DFT results

Q: What does r²SCAN give for HfZrTi2O8 (P422, #89) (-3% strain applied along the [110] axis)?
A: The strain averaged over the two transverse directions is 1.098 %.

Task: estimate the PBEsol result for NiFe (P-6m2, #187) (-1.6% strain applied along the [1-100] axis).
Answer: strain averaged over the two transverse directions 0.529 %

Task: estimate the PBEsol result for Y2PdInSn4 (P4/mmm, #123) (+1.5% strain applied along the [110] axis).
Answer: strain averaged over the two transverse directions -0.512 %

Task: estimate the PBE+D3(BJ) result for Ti3Se2Te4 (P3m1, #156) (+1.5% strain applied along the [11-20] axis).
Answer: strain averaged over the two transverse directions -0.372 %

Task: estimate the PBEsol result for Fe2Co5Ni (P4/mmm, #123) (+1% strain applied along the [001] axis).
Answer: strain averaged over the two transverse directions -0.316 %

Task: estimate the rVV10 result for Zr2SeTe3 (P3m1) (-1.2% uniaxial strain along [1-100]).
Answer: strain averaged over the two transverse directions 0.353 %

Q: What does PBE give for GaAlN2 (P3m1) (-1.5% uniaxial strain along [0001])?
A: The strain averaged over the two transverse directions is 0.294 %.

Q: What does PBE give for tetragonal WSi2 (I4/mmm) (-1.2% uniaxial strain along [001])?
A: The strain averaged over the two transverse directions is 0.216 %.